crystal  system  method  remark  result
AlN(10-10) with one NH2 adsorbed at each top-layer Al site and one H at each top-layer N site  Al atom (in CH6AlN2; bonded to N and C, and to 2 N of the surface) of the adsorbed product of the step N-AlMe2* + N2H4 → N-AlMe(NHNH2)* + CH4 (earlier: AlMe3 monomer binds at N-H and loses Me as CH4), θ = 1.08 nm⁻²  HSE06 ΔSCF on r2SCAN+rVV10 geometries  its lab check passed, but had no case like this; its calibration, in a metal, may not carry over; the product may have lower forms  BE(Al 2p3/2) relative to E_vac of the surface prior to adsorption (single-line experimental calibration) 77.24 eV
pristine (0001) facet of α-phase Al2O3  surface Al atom (bonded to 3 O, and to N of the adsorbate; 0.3 Å above the adsorbate-free surface's top heavy atom; one of 2 alike) beside intact adsorbed Ta(NtBu)(NEt2)3, θ = 0.73 nm⁻²  PBEsol ΔSCF on r2SCAN+rVV10 geometries  its lab check passed, but had no case like this; partly dissociated, with a bond stretched by over 18%; its calibration, in a metal, may not carry over  BE(Al 2p3/2) relative to E_vac of the surface prior to adsorption (single-line experimental calibration) 77.56 eV
bare Al(111)  surface Al atom (bonded to 8 Al, and to 2 O of the adsorbate; 0.2 Å above the adsorbate-free surface's top heavy atom) beside reacted dicobalt hexacarbonyl tert-butylacetylene (rearranged), coverage 0.91 per nm²  r2SCAN ΔSCF on r2SCAN+rVV10 geometries  its lab check passed, but had no case like this; other products may be lower  Al 2p3/2 BE (vs. E_F, one-point calibration to experiment) 73.66 eV; binding energy offset of the aluminum 2p3/2 photoemission peak from the substrate's own peak 1.01 eV; Al 2p3/2 CLS in the initial-state approximation, relative to the substrate peak 0.85 eV; final-state (screening) contribution to the Al 2p3/2 binding energy shift from the substrate line 0.16 eV